Calculated properties

ordered In0.125Al0.875N (Cm), Ir on the Al site, alloy with ordered site occupancy, 4b crystallographic site with 4 adjacent nitrogen atoms, 1.90 Å away on average
functional: DD-RSH-CAM
remark: a charge may not be stable
lowest charge state that is stable: -3 e

AlSb (F-43m), interstitial Cr
functional: DD-RSH-CAM
remark: a lower state may be missing; the guest may have taken a host atom's site; a charge may not be stable; this method missed its lab check
lowest charge state that is stable: -1 e

GaP, Ta on the Ga site
functional: HSE06
lowest charge state that is stable: -1 e

2H-WSe2 (P63/mmc), Au on the W site
functional: DD-RSH-CAM
remark: a charge may not be stable
lowest charge state that is stable: -2 e

C (Fd-3m), substitutional La
functional: HSE06
remark: not checked against measurements
lowest charge state that is stable: -1 e

HfO2 (Pca21), Cu at an interstitial site
functional: DD-RSH-CAM
remark: a lower state may be missing; the carriers may be the host's own; a further charge may be stable; this method missed its lab check
lowest charge state that is stable: -1 e

h-BN, Ti on the B site
functional: DD-RSH-CAM
remark: a charge may not be stable; this method missed its lab check
lowest charge state that is stable: -2 e

B4C (Cm), W at an interstitial site
functional: HSE06
remark: a lower state may be missing; a charge may not be stable; this method missed its lab check
lowest charge state that is stable: -3 e